| formula | case | method | remark | shortest bond from adsorbate C to surface Co [Å] |
|---|---|---|---|---|
| CF2 adsorbed on the clean Co(0001) surface | adsorbed without dissociation, 1.19/nm² | rev-vdW-DF2 | at best metastable, as a reacted form is lower in r2SCAN+rVV10 | 1.93 |